- low cristobalite (SiO2), (001) facet, film 7.0 angstroms in thickness: HSE06@PBE theoretical band gap 5.48 eV [experimental value: bulk SiO2 (quartz, P3121): band gap = 9.0 eV (approximate)]
- K3TaO8 [I-42m], Rb substituting for K (8-fold site), 1 in 6: r2SCAN theoretical widest gap near the Fermi level 4.048 eV, theoretical gap between filled and empty levels 4.048 eV
- (010)-oriented HfTiSi2 surface [P21/m, monoclinic], film 3.7 angstroms in thickness: PBE (remark: doubtful: it includes the strain energy of another functional's geometry) surface energy 1.94 J/m²
- AlIn2GaTe4 [I222, orthorhombic]: LDA (remark: doubtful: it includes the strain energy of another functional's geometry) energy of formation -0.15 eV per atom
- (001)-oriented orthorhombic SrH2 surface, film 10.8 angstroms in thickness: optB88-vdW ionization potential 4.64 eV
- PdPt3S4 [Fmmm]: PBEsol shear modulus (Hill average) 30.28 GPa, Young's modulus (Hill average) 84.73 GPa, highest zone-centre vibration of the computed cell 462.9 cm⁻¹, energy of mixing from PtS and PdS in the P42/mmc structure -0.602 meV/atom, Poisson's ratio (Hill average) 0.399, longitudinal speed of sound in a polycrystal 4.403 km/s
- Ca12Si3GeO4 [Pmm2, orthorhombic]: HSEsol theoretical band gap 0.59 eV
- galena (PbS) [Fm-3m], (110) surface, 14.6 Å film: LDA work function 4.48 eV [experimental value: PbS (Fm-3m): work function = 4.8 eV]
- CsKAg2TiTe4 [Pma2, orthorhombic]: r2SCAN energy of formation -0.85 eV per atom
- Ga4AlAs5 [Imm2], (100) surface, 8.1 Å film: PBE (remark: doubtful: it includes the strain energy of another functional's geometry) surface energy 0.59 J/m²
- Hf2ZrS6 [C2/m, monoclinic], free-standing 2D crystal, 2-layer slab: vdW-DF-cx hole mass (harmonic mean over directions) 0.258 m_e
- Mg3Zn2O5 [C2/m, monoclinic]: SevenNet-0 (machine-learned potential) bulk modulus 154 GPa